Compound	Case	Method	Remark	Result
decomposition of surface-bound BCl3 to surface-bound BCl2 and chlorine adatom on Rh(100)	-	rev-vdW-DF2	this method missed its lab check	intrinsic activation energy of the surface step, from the adsorbed reactant 0.05 eV; Ea,app (from the gas-phase reactant) -1.58 eV
the reaction RuCl2(CO)3* → RuCl2(CO)2* + CO* on Ru(0001) precovered with 15.7 Zn per nm²	1.02 nm² cell	rev-vdW-DF2	this method missed its lab check on clean surfaces' barriers; it may split as it lands	intrinsic activation energy of the surface step, from the adsorbed reactant 1.14 eV